Computed values

Calculations on Ta3Ti2 [I4/mmm, no. 139] with LDA+SOC yield a density of states within about 0.2 eV of the Fermi level of 1.873 states/eV per atom.
Calculations on AuPS2 [Cm, no. 8] (+0.8% uniaxial strain along [001]) with DFT (LDA) yield a volume of 19.8 Å³/atom.
With DFT-PBEsol, we obtain for AlSiCN [P3m1] (+1.2% biaxial strain in the (0001) plane) a volume of 10.6 Å³/atom.
With MACE-MPA-0 (machine-learned potential), we obtain for gallium tantalate [F-43m, no. 216] a bulk modulus of 80 GPa.
With hybrid DFT (HSE06), we obtain for K4H3F [I4/mmm] a computed smallest direct gap of 4.783 eV.
With DFT (r2SCAN), we obtain for HgMg2Pb [Fm-3m, no. 225] a lowest optical phonon at the zone centre (negative if imaginary) of 56.01 cm⁻¹.
With DFT-PBEsol, we obtain for AlCNW [P3m1, no. 156] a bulk modulus of 221 GPa.
With AK13, we obtain for AlOPZn [Pca21, no. 29] a hole mass (harmonic mean over directions) of 1.015 m_e.
With DFT (r2SCAN), we obtain for AlF6La [Fm-3m, no. 225] a static permittivity of 5.7.
With MACE-MPA-0+D3(BJ) (machine-learned potential), we obtain for CaO6TeZn2 [R3, no. 146] a bulk modulus of 129 GPa.
Calculations on Ge9Si2Sn [P3m1, no. 156] with hybrid DFT (HSE06) (remark: doubtful: it includes the strain energy of another functional's geometry) yield an energy of formation of 0.06 eV/atom.
Calculations on Ca2ClP [R-3m, no. 166] with PET-OMAD-S (machine-learned potential) yield an elastic constant C44 of 19.28 GPa, a Poisson's ratio (Hill average) of 0.246, a longitudinal speed of sound in a polycrystal of 5.205 km/s, a transverse speed of sound in a polycrystal of 3.020 km/s and an elastic Debye temperature of 343.5 K.